DFT results

EV93 gives BeHgGe2As4 (I-4, No. 82) an electron band mass of 0.05 m_e.
revTPSS gives Zn4S2SeTe (I-4, No. 82) an electron band mass of 0.13 m_e.